First-principles data

[DFT (PBEsol)] stannite-type ZnCu2SiTe4, Ta substitutional on Cu (Ta_Cu), 1 in 10 (remark: doubtful: the moment doesn't fit the electron count, so bands are partly filled on this k-mesh): computed HOMO-LUMO gap = 0.000 eV
[hybrid DFT (HSE06)] Al5GaAs3Sb3 [P3m1], Ge substitutional on As (Ge_As) (next to 1 Al and 3 Ga), 1 in 12: computed largest E_g near the Fermi energy = 1.022 eV, computed HOMO-LUMO gap = 0.000 eV
[r2SCAN+SOC] Ta2BP [P63/mmc] (remark: doubtful: it includes the strain energy of another functional's geometry): E_form = -0.93 eV per atom
[r2SCAN+D3(BJ)] HfZr2S6 [R-3], sheet, 2 layers: cleavage energy E_cl = 0.35 J/m2
[SevenNet-l3i5 (machine-learned potential)] ordered Ni3Cu2Al0.5Ga0.5 [C2/m]: VRH shear modulus G = 33.06 GPa, Hill-averaged Young's modulus = 92.94 GPa, ω_max(Γ) of the simulation cell = 328.0 cm⁻¹, Poisson's ratio (Hill) = 0.406, polycrystalline P-wave velocity = 4.939 km/s, transverse wave speed c_T in a polycrystalline solid = 1.967 km/s
[hybrid DFT (HSE06)] Ag3PS4 [Pmn21], C substituting for S (site 2 of 3), 1 in 16: lattice constant a = 7.630 Å, lattice parameter b = 6.871 Å, lattice constant c = 6.522 Å, average distance from the dopant site to its nearest neighbor = 1.730 Å, lattice volume change on a per-atom basis = -2.828 %
[hybrid DFT (HSE06)] TaV2Fe3 [P4/mmm], neutral V vacancy, 24-atom cell (remark: doubtful): near-Fermi-level density of states (DOS, window half-width ≈ 0.4 eV) = 0.476 states/eV per atom
[N12] ordered Sn1.5Si5.5C [P3m1]: near-Fermi-level density of states (DOS, window half-width ≈ 0.4 eV) = 0.124 states/eV per atom
[PBEsol+D3(BJ)] Zn2Si2PSbAs2 [C2]: electron effective mass = 0.19 m_0
[DFT (PBEsol)] TaSiP, thin (100)-oriented layer, about 8 Å thick (on the ordered crystal's own axes), with W for the outermost Ta: avg. NN distance r_NN = 2.477 Å, thickness excluding van der Waals radii = 7.000 Å, nearest-neighbor distance between a substituted site and the rest of the film = 2.432 Å
[r2SCAN+rVV10] Zr4PtCu [P4/mmm], Co substituting for Pt, 1 in 4: near-Fermi-level density of states (DOS, window half-width ≈ 0.4 eV) = 0.678 states/eV per atom, spin polarization around the Fermi energy = -2.39 %, total spin magnetic moment of the cell = 1.077 Bohr magnetons, maximum local spin moment = 1.616 Bohr magnetons
[DFT (r2SCAN)] ordered ScSi0.25Ge0.75 [Cm]: average distance from Si to its 2 nearest neighbors = 2.525 Å, average distance from Ge to its 2 nearest neighbors = 2.575 Å
[DFT (r2SCAN)] SnSr2Sb2 [P4/mbm], (1 0 0) face, 16.4 Å film: avg. NN distance r_NN = 3.105 Å, film thickness (nucleus to nucleus) = 15.01 Å, shortest nearest-neighbor distance = 2.851 Å
[DFT (PBEsol)] Zn9Ru2La3 [C2/m], Ca substitutional on La (Ca_La) (17-fold site), 1 in 6: substitution energy = 0.59 eV
[r2SCAN+SOC] ZnPtBa [P63/mmc], neutral vacancy on the Ba sublattice (V_Ba), 24-atom cell, from the pure elements: E_f = 3.11 eV
[DFT (PBEsol)] Zn2Mg2CsAs3 [P-4m2], neutral vacancy on the Mg sublattice (V_Mg), 32-atom cell, from the pure elements: E_f = 2.43 eV
[PBEsol+DMFT] GaFe3 [Cmcm]: computed band gap = 0.00 eV
[DFT-LDA] Sn2AuLi2 [Fddd]: near-Fermi-level density of states (DOS, window half-width ≈ 0.4 eV) = 0.257 states/eV per atom
[DFT (PBEsol)] PtCoFe6 [I4/mmm], Al substitutional on Pt (Al_Pt), 1 in 4: near-Fermi-level density of states (DOS, window half-width ≈ 0.4 eV) = 0.776 states/eV per atom, spin polarization around the Fermi energy = -33.81 %, total spin magnetic moment of the cell = 70.25 Bohr magnetons, maximum local spin moment = 2.718 Bohr magnetons
[rev-vdW-DF2] TaZr3Se7Te [Cm], neutral native Te interstitial (Te_i), 36-atom cell: near-Fermi-level density of states (DOS, window half-width ≈ 0.4 eV) = 0.299 states/eV per atom
[hybrid DFT (HSE06)] Cd3Gd [P63/mmc], (0001) face, 7.4 Å film (remark: doubtful: it includes the strain energy of another functional's geometry): surface formation energy = 0.82 J/m2
[hybrid DFT (HSE06)] A15 Nb3Ge [Pm-3n], Al substituting for Nb, 1 in 24: substitution energy = -0.37 eV
[DFT (PBEsol)] ordered Mg0.2Cd0.8O [I4/mmm]: near-Fermi-level density of states (DOS, window half-width ≈ 0.2 eV) = 0.166 states/eV per atom, VRH shear modulus G = 54.36 GPa, Hill-averaged Young's modulus = 145.1 GPa, stiffness matrix element C11 = 222.1 GPa, stiffness matrix element C12 = 108.1 GPa, stiffness matrix element C13 = 108.7 GPa
[DFT (PBEsol)] V2NbC [Cmcm]: lowest optical-branch frequency at the BZ center (negative for an imaginary mode) = 176.6 cm⁻¹